We ran r²SCAN+rVV10 with HSE06 band edges on Na at an interstitial site in 2H-WSe2 (optimal growth conditions for doping, Na at -1.42 eV on a chemical-potential scale where the pure element is 0) (remark: a lower state may be missing; not checked against measurements) and found that its energy of formation for net charge +1 with the electron chemical potential at the VBM is 0.64 eV and its formation energy (EF = Eg/2) is 1.39 eV. When an In atom (bonded to 6 O; 3.56 Å from the defect) at interstitial H (charge -1; as a hydroxyl; nearest metals Ga at 2.4 Å, Zn at 2.7 Å, In at 2.7 Å, Ga at 2.9 Å and Ga at 3.0 Å) in non-crystalline InGaZnO4 is calculated with r²SCAN (remark: not checked against measurements; a learned potential made the glass; metals trap two of the electrons, and in HSE06 such forms are almost never as stable as charge +1; includes a lasting rearrangement of the glass; without the cell's charged background, about 0.2 eV higher per unit of positive charge; with the core hole its sign may differ), the In 1s binding energy shift in the initial-state approximation, relative to the In mean in the pristine film is -0.15 eV and the initial-state ΔBE(In 1s) vs. the same atom without the defect is 0.07 eV. When rutile TiO2 with 2 Ti replaced by Sn in a supercell of 8 formula units (one quasi-random cell, stress-free, space group P1, the ideal rutile cell's axes a ≤ b, single domain at 0 K and fixed strain) is calculated with r²SCAN+rVV10 with PBEsol's Born charges and ε∞ (remark: this method missed its lab check; functionals disagree on how polar it is; seems to include a switch that may be irreversible; the cell is polar, so this may be a frozen ferroelectric's response; undoped rutile TiO2 comes out much too soft), the large-signal permittivity along b over ±1 MV/cm is 223, the b-axis induced polarization at E = 1 MV/cm (stiffer bias polarity) is 9.10 μC/cm2, the charged energy density for a b-axis field of 1 MV/cm with the dielectrically stiffer polarity is 3.94 J/cm³, the induced dipole moment per unit volume at 1 MV/cm along the dielectrically softer sense of b is 30.15 μC/cm2 and the energy storage density at 1 MV/cm along b, in the softer direction is 3.92 J/cm³. When Ca replacing Al at the 180° (10-10) DW in wurtzite-phase AlN (zigzag-type IDB*, defect charge state -1, defect coverage of one per 185 Å² of wall, planar wall displacement) is calculated with PBEsol on r²SCAN+rVV10 geometries (remark: not checked against measurements; uncorrected for its images' field, which can attract the wall), the migration barrier for the domain-wall step through the defect, easier direction is 5.410 eV, the energy barrier for the domain wall to step through the defect in the harder direction is 5.723 eV, the overall activation energy for the domain wall to cross the defect, easier direction is 5.750 eV and the highest overall energy barrier for domain-wall motion past the defect in the harder direction is 5.750 eV.